crystal, symmetry, case, method, result
ZnCd4S2Se3, R3m, +1% biaxial strain in the (0001) plane, DFT (PBEsol), lowest ω_opt(Γ) (< 0 if imaginary) 25.77 cm-1
Sr₃La₄O₉, "R32, rhombohedral", -, r2SCAN meta-GGA, lowest ω_opt(Γ) (< 0 if imaginary) -58.29 cm-1; ε∞ (isotropic average) 3.804; static refractive index n(0) averaged over directions 1.950; extraordinary minus ordinary refractive index -0.004
SrCaO₄, "C2, monoclinic", -, DFT-LDA, lowest ω_opt(Γ) (< 0 if imaginary) 138.7 cm-1
ScRhAu₂, "P4/mmm, tetragonal", uniaxial strain ε = +3% along [110], DFT (PBEsol), lowest ω_opt(Γ) (< 0 if imaginary) 98.82 cm-1